Calculated properties

Compound; Space group; System; Functional; Remark; Valence band maximum below the vacuum level [eV]; observed
ReAgO4; I41/a; (0 0 1) surface plane, 11.6 Å film; DFT (PBE); -; 7.43; -
AuK3Ge4; Pmmn; (1 0 0) surface plane, 16.4 Å film; DFT (r2SCAN); -; 3.06; -
wurtzite AlSb; P63mc; (10-10) surface plane, 15.1 Å film; HSE06@PBE; -; 5.11; AlSb (F-43m): ionisation energy 5.2 eV
ZnCd2S2Se; Imm2; (1 0 0) surface plane, 8.1 Å film; WC; -; 6.01; -
GaIn2P3; P3m1; (11-20) surface plane, 6.1 Å film; DFT (PBEsol); -; 5.29; -
AlInPSb; P3m1; (11-20) surface plane, 4.3 Å film; PBE+D3; -; 5.10; -
ilmenite-type MgGeO3; R-3; (0001) surface, 18.3 Å film; DFT (PBEsol); -; 5.84; -
ZrHfSe4; C2/m; 2D sheet, 1 layer; r2SCAN+rVV10; -; 5.84; -
Li2GeO3; Cmc21; (1 0 0) surface plane, 14.5 Å film; HSE06@PBE; -; 7.50; -
HfSnO3; R-3; 2D sheet, 2 layers; r2SCAN+rVV10; -; 5.25; -
Bi3SbS3Te3; -; neutral V_S center (next to 5 Bi and 1 Sb) in a sheet, 20-atom cell; DFT (PBEsol); doubtful; 4.84; -
Zn4SSe2Te; P3m1; (11-20) surface plane, 4.1 Å film; DFT (PBEsol); -; 5.97; -
TaNbO5; Pmn21; (100) surface, 9.6 Å film; PBE+rVV10L; -; 6.23; -
SnO2; -; (001) film, about 8 Å thick, with Se for the outermost O; DFT (PBE); -; 5.90; -
BaCaGa4P4; P-3m1; (11-20) surface, 7.9 Å film; revPBE; -; 2.88; -
In2PSb; P3m1; (11-20) surface plane, 6.5 Å film; DFT (LDA); -; 5.21; -
WSTe; R3m; 2D sheet, 2 layers; HSE06@PBE; doubtful; 3.33; -
PbFI; -; Bi_Pb center in a sheet, under +1.5% of biaxial strain in its plane, 1 in 8; hybrid DFT (HSE06); doubtful; 5.90; -
Bi2O2Se; I4/mmm; (1 0 1) surface plane, 3.7 Å film; DFT (PBE); -; 5.15; Bi2O2Se (I4/mmm): ionisation energy 5.1 eV (n-type, valence band level)
Mg2Si; -; (110) film, about 11 Å thick; hybrid DFT (HSE06); -; 4.22; -
Al5P3As2; R3m; (11-20) surface plane, 4.0 Å film; HSE03; -; 6.25; -
Zn2Mg3O5; I4/mmm; (1 1 0) surface plane, 6.4 Å film; DFT (PBE); -; 5.05; -
Zr2SSe3; Cm; 2D sheet, 3 layers; rev-vdW-DF2; doubtful; 5.80; -
GaAuSeTe; R3m; (11-20) surface plane, 6.4 Å film; DFT (PBEsol); -; 4.95; -